First-principles data

The (11-20) surface of CePd2In in P63/mmc was studied in RPBE, where its adsorption energy of whole N2 in RPBE equals -0.09 eV.

NdPdP in #194 (temperature: 1200) was studied in PET-OMat, where its difference between the largest and the smallest expansion along the cell's axes, from 300 K to 1200 K, in dynamics under a universal potential equals 0.6 10⁻⁶/K.

Within hybrid DFT (HSE06), AgCdInS<sub>3</sub> in #21 is found to have a computed least direct gap of 1.51 eV.

The (111) surface of BaSrMgWO6 in F-43m was studied in DFT (PBEsol), where its surface energy equals 1.23 J/m2.